MoTiGdCaO6 (P21) / derived from displacements and Berry phases for the dielectric response (r2SCAN+U) / mean polar phonon frequency: 170 cm⁻¹
niobium vanadium oxide NbVO4 (I41md) / derived from displacements and Berry phases for the dielectric response (r2SCAN) / mean polar phonon frequency: 74 cm⁻¹